Within MACE-MPA-0 (machine-learned potential), ordered In<sub>0.5</sub>Al<sub>0.5</sub>Sb (P3m1) is found to have a modulus of rigidity (Hill average) of 20.21 GPa, an isotropic Young's modulus in the Voigt–Reuss–Hill (VRH) scheme of 52.57 GPa, a single-crystal elastic constant C11 of 70.78 GPa, a single-crystal elastic constant C12 of 34.23 GPa, a single-crystal elastic constant C13 of 24.87 GPa and a single-crystal elastic constant C33 of 86.69 GPa.

Within PBEsol, Sn<sub>2</sub>AgMg<sub>2</sub> (I4<sub>1</sub>/amd) (under biaxial strain of +2.25% in the (100) plane, other dimensions fixed) is found to have an average nearest-neighbor distance of 2.845 Å, a d<sub>min</sub>(Ag–first shell) of 2.799 Å and a largest Ag–ligand distance in the first coordination shell of 2.909 Å.